Computed values

HSE06 run on α-quartz SiO2 (space group P3221), As on Si's site next to Sn on Si's site, charge 0, spin 1/2, about C1 symmetry, nucleus: O with 1 As at 1.74 Å and 1 Sn at 1.93 Å, 1.74 Å from the atom with the most spin (remark: this charge is never the stable one) finished: principal component of A(¹⁷O) with the smallest absolute value = -5.94 MHz, intermediate-magnitude principal value of the ¹⁷O hyperfine tensor = -6.65 MHz, ¹⁷O A-tensor eigenvalue of largest magnitude = -22.8 MHz, core contribution to the ¹⁷O Fermi contact term = 3.73 MHz
HSE06 run on cubic yttrium(III) oxide, defect pair of a Zr substitutional on Y and a Zr substitutional on Y, charge -1, spin 1/2, on the Y site with 6 O at a mean 2.28 Å and the Y site with 6 O at a mean 2.28 Å, about C1 symmetry, nucleus: O with 4 Y at 2.23 to 2.31 Å, 4.07 Å from the atom with the most spin finished: principal component of A(¹⁷O) with the smallest absolute value = -6.28 MHz, intermediate-magnitude principal value of the ¹⁷O hyperfine tensor = -6.32 MHz, ¹⁷O A-tensor eigenvalue of largest magnitude = -12.4 MHz, core contribution to the ¹⁷O Fermi contact term = 1.34 MHz
HSE06 run on monoclinic ZrO2 (space group P21/c), Al on Zr's site next to a vacancy of O, charge +2, spin 1/2, on the O site with 3 Zr at a mean 2.09 Å, about C1 symmetry, nucleus: O with 3 Zr at 2.07 to 2.16 Å, 2.76 Å from the atom with the most spin finished: principal component of A(¹⁷O) with the smallest absolute value = -2.50 MHz, intermediate-magnitude principal value of the ¹⁷O hyperfine tensor = -2.56 MHz, ¹⁷O A-tensor eigenvalue of largest magnitude = -13.1 MHz, core contribution to the ¹⁷O Fermi contact term = 2.67 MHz
HSE06 run on alpha-aluminium oxide (space group R-3c), Rh substitutional on Al, charge -1, spin 1/2, about C1 symmetry, nucleus: O with 3 Al at 1.82 to 1.99 Å and 1 Rh at 2.07 Å, 2.07 Å from the atom with the most spin finished: principal component of A(¹⁷O) with the smallest absolute value = -12.0 MHz, intermediate-magnitude principal value of the ¹⁷O hyperfine tensor = -12.0 MHz, ¹⁷O A-tensor eigenvalue of largest magnitude = -19.6 MHz, core contribution to the ¹⁷O Fermi contact term = 1.10 MHz
HSE06 run on ferroelectric orthorhombic hafnium dioxide, defect pair of an Y substitutional on Hf and a Ti substitutional on Hf, charge 0, spin 1/2, about C1 symmetry, nucleus: O with 1 Ti at 1.88 Å, 1 Hf at 2.22 Å and 1 Y at 2.55 Å, 2.25 Å from the atom with the most spin (remark: a lower, rearranged state exists; the electron may be partly the host's own) finished: principal component of A(¹⁷O) with the smallest absolute value = 10.9 MHz, intermediate-magnitude principal value of the ¹⁷O hyperfine tensor = 12.4 MHz, ¹⁷O A-tensor eigenvalue of largest magnitude = -168 MHz, core contribution to the ¹⁷O Fermi contact term = 52.6 MHz
HSE06 run on hafnium zirconate (space group Pc), defect pair of a H interstitial defect and a Ti substitutional on Hf, polar orthorhombic phase, Hf and Zr in alternate (001) planes, charge -2, spin 1/2, about C1 symmetry, nucleus: O with 1 Ti at 2.13 Å, 2 Zr at 2.14 to 2.25 Å and 1 Hf at 2.23 Å, 2.13 Å from the atom with the most spin finished: principal component of A(¹⁷O) with the smallest absolute value = -0.81 MHz, intermediate-magnitude principal value of the ¹⁷O hyperfine tensor = 4.61 MHz, ¹⁷O A-tensor eigenvalue of largest magnitude = 4.70 MHz, core contribution to the ¹⁷O Fermi contact term = 0.20 MHz
HSE06 run on rutile (titanium(IV) oxide), Cr substitutional on Ti, charge +1, spin 1/2, about C1 symmetry, nucleus: O with 1 Cr at 1.84 Å and 2 Ti at 2.00 to 2.07 Å, 1.84 Å from the atom with the most spin finished: principal component of A(¹⁷O) with the smallest absolute value = 7.63 MHz, intermediate-magnitude principal value of the ¹⁷O hyperfine tensor = -12.7 MHz, ¹⁷O A-tensor eigenvalue of largest magnitude = 18.8 MHz, core contribution to the ¹⁷O Fermi contact term = -2.05 MHz